First-principles data

DFT-PBEsol run on SnPbS2 (P-3m1), (10-10) slab, 4.7 Å film finished: calculated smallest direct gap = 0.792 eV
hybrid DFT (HSE06) run on BeP2 (beryllium diphosphide) (P4_12_12) finished: calculated smallest direct gap = 2.183 eV